First-principles data

Crystal  Symmetry  Functional  Refractive index from the HSE06 hybrid functional  Birefringence at the HSE06 level  lab value
BaSrNi4V4O16  I-4c2  HSE06, on the structure from r²SCAN+U, of the electrons alone, at long wavelengths  2.054  0.029  -
PNF₂  Cmc2₁, orthorhombic  HSE06, on the structure from r²SCAN+rVV10, of the electrons alone, at long wavelengths  1.501  0.216  PNF2 (P21/c): refractive index = 1.463 (at 589 nm, greatest principal value, 293 K)
TmLuO₂(O₂)  P2₁/m, monoclinic  HSE06, on the structure from r²SCAN+rVV10, of the electrons alone, at long wavelengths  1.911  0.148  -
ZnSc3GaAl2O10  C2/c  HSE06, on the structure from r²SCAN, of the electrons alone, at long wavelengths  1.903  0.062  -